Computed values

Ti-Cd compound Ti2Cd (I4/mmm, tetragonal), cell parameters taken from Ti2Ir by LDA+SOC → density of states within about 0.2 eV of the Fermi level 1.014 states/eV per atom, mean Fermi velocity 2.778 10⁵ m/s